Calculated properties

With DFT (LDA), we obtain for Sc2PdAuAg2 [Amm2] (remark: doubtful: it includes the strain energy of another functional's geometry) a ΔE_mix vs. I4mm ScAuAg and I4mm ScPdAg of -3.378 meV per atom. With PET-OMAD-S (machine-learned potential), we obtain for CdSnPAs [No. 24] (-1% biaxial strain parallel to (100)) (remark: without LO-TO splitting) a highest Γ-point phonon frequency of 324 1/cm.